Simulation summary

formula	case	theory	shortest bond from adsorbate O to surface Ir [angstrom]	largest adsorption-induced change in O-H bond length [angstrom]
H2O adsorbed on bare Ir(111)	coverage 0.98 per nm², intact	r²SCAN+rVV10	2.26	0.010